Computed values

YFeIn5 in P4/mmm / DFT (PBEsol) (remark: not the ground state) / reflectivity R(λ = 589 nm): 64.50 % / refractive index n (λ = 589 nm): 4.164 / 589 nm extinction coefficient: 4.500 / refractive index n (λ = 193 nm): 0.756 / 193 nm extinction coefficient: 2.316
tetragonal Sr2CdAg4Ga3 in P-4m2 / r2SCAN meta-GGA / reflectivity R(λ = 589 nm): 73.23 % / refractive index n (λ = 589 nm): 1.340 / 589 nm extinction coefficient: 3.814 / refractive index n (λ = 193 nm): 1.000 / 193 nm extinction coefficient: 1.637
orthorhombic Lu3FeO6 in Cmc2_1, constrained to the La3FeO6 lattice / DFT (PBEsol) / reflectivity R(λ = 589 nm): 17.85 % / refractive index n (λ = 589 nm): 2.463 / 589 nm extinction coefficient: 0.023 / refractive index n (λ = 193 nm): 2.309 / 193 nm extinction coefficient: 1.034
tetragonal ZrTi2Mo in P4/mmm / DFT (PBEsol) / reflectivity R(λ = 589 nm): 60.30 % / refractive index n (λ = 589 nm): 3.362 / 589 nm extinction coefficient: 3.853 / refractive index n (λ = 193 nm): 0.840 / 193 nm extinction coefficient: 2.210
HfZrNb2Ga2 in P4/nmm / r2SCAN meta-GGA / reflectivity R(λ = 589 nm): 50.72 % / refractive index n (λ = 589 nm): 2.988 / 589 nm extinction coefficient: 2.889 / refractive index n (λ = 193 nm): 2.009 / 193 nm extinction coefficient: 1.981
monoclinic FrRbK2Cl4 in P2/m / HSE06+BSE / reflectivity R(λ = 589 nm): 6.890 % / refractive index n (λ = 589 nm): 1.712
monoclinic CrFeIr2 in P2/m / r2SCAN meta-GGA (remark: doubtful) / reflectivity R(λ = 589 nm): 62.45 % / refractive index n (λ = 589 nm): 4.691 / 589 nm extinction coefficient: 4.194 / refractive index n (λ = 193 nm): 1.086 / 193 nm extinction coefficient: 2.581
tetragonal Fe4AlSi3 in P4/mmm, -1.6% biaxial strain parallel to (100) / r2SCAN meta-GGA / reflectivity R(λ = 589 nm): 45.22 % / refractive index n (λ = 589 nm): 3.955 / 589 nm extinction coefficient: 2.080 / refractive index n (λ = 193 nm): 3.196 / 193 nm extinction coefficient: 1.774